First-principles data

Task: estimate the DFT-PBE result for β-Ca3Al2N4 (ε_[001] = +1%, uniaxial).
Answer: E_strain 0.531 meV atom⁻¹ and stress along the uniaxial loading direction (positive for tension) 1.348 GPa

Task: estimate the DFT-PBEsol result for Ga5Al3As2Sb6 in Pm, #6 (ε_[010] = +1.6%, uniaxial).
Answer: E_strain 1.521 meV atom⁻¹ and stress along the uniaxial loading direction (positive for tension) 1.171 GPa

Task: estimate the DFT (LDA) result for TaNbAsP in Imm2, #44 (-0.5% (100) biaxial strain).
Answer: E_strain 0.873 meV atom⁻¹ and ⟨σ∥⟩ (tension positive) -1.653 GPa

Task: estimate the SevenNet-0 (machine-learned potential) result for AgBiGe2P4 in I-4, #82 (-1% (001) biaxial strain).
Answer: E_strain 0.931 meV atom⁻¹ and ⟨σ∥⟩ (tension positive) -0.619 GPa